{"formula": "monoclinic HfO2", "sg": "P21/c", "case": "Lu on Hf's site next to Sc on Hf's site", "xc": "hybrid DFT (HSE06)", "transition level ε(0/2−) measured from the VBM [eV]": 0.95, "transition level ε(0/2−) measured down from the CBM [eV]": 4.74}
{"formula": "hexagonal GaN", "case": "Mg-vacancy pair (Mg_Ga–Va_Ga)", "xc": "DFT (r2SCAN)", "remark": "the host may rearrange around Mg_Ga–v_Ga(+1); the host may rearrange around Mg_Ga–v_Ga(0); Mg_Ga–v_Ga can rearrange into a lower defect", "transition level ε(+/0) measured from the VBM [eV]": 0.35}
{"formula": "YPSe3S", "sg": "P-1", "case": "Se vacancy, site 2i at 0.12 0.53 0.77", "xc": "r2SCAN+rVV10 with HSE06 band edges", "remark": "further charges may be stable", "transition level ε(2+/+) measured from the VBM [eV]": 0.11, "transition level ε(2+/+) measured down from the CBM [eV]": 2.04, "transition level ε(+/0) measured from the VBM [eV]": 0.55, "transition level ε(+/0) measured down from the CBM [eV]": 1.60}
{"formula": "spinel CdSc2Se4", "case": "Cd-on-Se antisite (Cd_Se)", "xc": "DD-RSH-CAM", "transition level ε(2+/+) measured from the VBM [eV]": 1.65, "transition level ε(2+/+) measured down from the CBM [eV]": 0.06, "transition level ε(+/0) measured from the VBM [eV]": 1.69, "transition level ε(+/0) measured down from the CBM [eV]": 0.01}
{"formula": "ε-Bi2O3", "sg": "Pccn, orthorhombic", "case": "N-on-O substitution (N_O), atomic position 8e: 0.13, 0.06, 0.83", "xc": "r2SCAN with HSE06 band edges", "transition level ε(3+/2+) measured from the VBM [eV]": 1.28, "transition level ε(3+/2+) measured down from the CBM [eV]": 1.99}
{"formula": "chalcopyrite AgGaTe2", "case": "Si-on-Ga substitution (Si_Ga)", "xc": "r2SCAN+rVV10 with HSE06 band edges", "remark": "further charges may be stable", "transition level ε(+/−) measured from the VBM [eV]": 1.12, "transition level ε(+/−) measured down from the CBM [eV]": 0.12}
{"formula": "wurtzite-stannite Cu2CdGeS4", "sg": "Pmn21", "case": "In on Cd's site", "xc": "hybrid DFT (HSE06)", "transition level ε(+/0) measured from the VBM [eV]": 1.62, "transition level ε(+/0) measured down from the CBM [eV]": 0.05, "transition level ε(0/−) measured from the VBM [eV]": 1.66, "transition level ε(0/−) measured down from the CBM [eV]": 0.02}
{"formula": "AgIn2SbTe2", "sg": "Cmc2_1, orthorhombic", "case": "vacant In site (Va_In)", "xc": "hybrid DFT (HSE06)", "remark": "further charges may be stable", "transition level ε(0/−) measured from the VBM [eV]": 0.07, "transition level ε(0/−) measured down from the CBM [eV]": 0.40, "transition level ε(−/2−) measured from the VBM [eV]": 0.20, "transition level ε(−/2−) measured down from the CBM [eV]": 0.27}
{"formula": "Cd4ZnS5", "sg": "R3m, rhombohedral", "case": "Al-on-Zn substitution (Al_Zn)", "xc": "hybrid DFT (HSE06)", "transition level ε(+/0) measured from the VBM [eV]": 2.17, "transition level ε(+/0) measured down from the CBM [eV]": 0.03}
{"formula": "Ag10Si4O13", "sg": "P-1, triclinic", "case": "H interstitial (H_i)", "xc": "DD-RSH-CAM", "transition level ε(+/0) measured from the VBM [eV]": 2.57, "transition level ε(+/0) measured down from the CBM [eV]": 0.05}
{"formula": "Al7BN8", "sg": "Cm, monoclinic", "case": "As-on-Al substitution (As_Al), crystallographic site 4b, atomic coordinates (0.34, 0.24, 0.17)", "xc": "DD-RSH-CAM", "transition level ε(2+/0) measured from the VBM [eV]": 3.87, "transition level ε(2+/0) measured down from the CBM [eV]": 2.09, "transition level ε(0/2−) measured from the VBM [eV]": 4.84, "transition level ε(0/2−) measured down from the CBM [eV]": 1.12}
{"formula": "InGaZnO4", "sg": "P2/m", "case": "N on O's site next to W on In's site, an ordered alloy", "xc": "DFT (r2SCAN)", "remark": "N_O–W_In(+5) is lower with its parts further apart; the host may rearrange around N_O–W_In(+5); N_O–W_In(+5) may not be converged", "transition level ε(5+/2+) measured from the VBM [eV]": -0.50}
{"formula": "Ba2P2Se6", "sg": "P2_1/c, monoclinic", "case": "vacant Se site (Va_Se), atomic position 4e: 0.33, 0.52, 0.26", "xc": "hybrid DFT (HSE06)", "transition level ε(2+/+) measured from the VBM [eV]": 0.15, "transition level ε(2+/+) measured down from the CBM [eV]": 2.98, "transition level ε(+/0) measured from the VBM [eV]": 0.34, "transition level ε(+/0) measured down from the CBM [eV]": 2.79}
{"formula": "2H-MoS2", "case": "Re-on-Mo substitution (Re_Mo)", "xc": "DFT (r2SCAN)", "remark": "the donor level of Re_Mo is probably too deep; at or just beyond a band edge in HSE06", "transition level ε(0/−) measured from the VBM [eV]": 1.12}
{"formula": "2H-CuScO2", "case": "Sc-on-Cu antisite (Sc_Cu)", "xc": "r2SCAN with HSE06 band edges", "remark": "further charges may be stable", "transition level ε(−/2−) measured from the VBM [eV]": 2.82, "transition level ε(−/2−) measured down from the CBM [eV]": 0.85, "transition level ε(2−/4−) measured from the VBM [eV]": 3.03, "transition level ε(2−/4−) measured down from the CBM [eV]": 0.64}
{"formula": "Mg4ZnO5", "sg": "C2/m, monoclinic", "case": "vacant O site (Va_O), lattice site 4i, frac. coords [0.4, 0, 0.1]", "xc": "hybrid DFT (HSE06)", "remark": "further charges may be stable", "transition level ε(2+/+) measured from the VBM [eV]": 2.48, "transition level ε(2+/+) measured down from the CBM [eV]": 2.92, "transition level ε(+/0) measured from the VBM [eV]": 2.98, "transition level ε(+/0) measured down from the CBM [eV]": 2.42}
{"formula": "beta-AgVO3", "sg": "Cm, monoclinic", "case": "Ti-on-vanadium substitution (Ti_V), Wyckoff position 2a (0.42, 0, 0.64)", "xc": "hybrid DFT (HSE06)", "transition level ε(+/0) measured from the VBM [eV]": 0.23, "transition level ε(+/0) measured down from the CBM [eV]": 2.63, "transition level ε(0/−) measured from the VBM [eV]": 0.71, "transition level ε(0/−) measured down from the CBM [eV]": 2.14}
{"formula": "CsTmZnTe3", "sg": "Cmcm", "case": "interstitial H", "xc": "r2SCAN+rVV10 with HSE06 band edges", "remark": "further charges may be stable; 4f levels left out", "transition level ε(+/−) measured from the VBM [eV]": 0.89, "transition level ε(+/−) measured down from the CBM [eV]": 1.19}
{"formula": "SrCuInS3", "sg": "P21/m", "case": "V on Cu's site", "xc": "hybrid DFT (HSE06)", "transition level ε(−/2−) measured from the VBM [eV]": 1.62, "transition level ε(−/2−) measured down from the CBM [eV]": 0.05}
{"formula": "As2SeS2", "sg": "P2_1/c, monoclinic", "case": "vacant S site (Va_S), atomic position 4e: 0.37, 0.63, 0.38", "xc": "r2SCAN+rVV10 with HSE06 band edges", "remark": "further charges may be stable", "transition level ε(2+/0) measured from the VBM [eV]": 0.44, "transition level ε(2+/0) measured down from the CBM [eV]": 1.35}
{"formula": "zinc-blende GaAs", "sg": "F-43m", "case": "In on Ga's site next to a vacancy of As", "xc": "DFT (r2SCAN)", "transition level ε(+/−) measured from the VBM [eV]": 0.61, "transition level ε(−/2−) measured from the VBM [eV]": 0.96}
{"formula": "w-BN", "sg": "P63mc", "case": "interstitial Li", "xc": "hybrid DFT (HSE06)", "transition level ε(+/0) measured from the VBM [eV]": 6.41, "transition level ε(+/0) measured down from the CBM [eV]": 0.12}
{"formula": "Sm3Au3Bi4", "sg": "I-43d, cubic", "case": "O-on-Bi substitution (O_Bi)", "xc": "r2SCAN+rVV10 with HSE06 band edges", "remark": "further charges may be stable; 4f levels left out", "transition level ε(+/−) measured from the VBM [eV]": 0.29, "transition level ε(+/−) measured down from the CBM [eV]": 0.48, "transition level ε(−/2−) measured from the VBM [eV]": 0.59, "transition level ε(−/2−) measured down from the CBM [eV]": 0.18, "transition level ε(2−/3−) measured from the VBM [eV]": 0.69, "transition level ε(2−/3−) measured down from the CBM [eV]": 0.08}
{"formula": "InSiO3", "sg": "P-31m, trigonal", "case": "Cl-on-O substitution (Cl_O)", "xc": "hybrid DFT (HSE06)", "transition level ε(+/0) measured from the VBM [eV]": 3.62, "transition level ε(+/0) measured down from the CBM [eV]": 0.73, "transition level ε(0/−) measured from the VBM [eV]": 3.96, "transition level ε(0/−) measured down from the CBM [eV]": 0.39}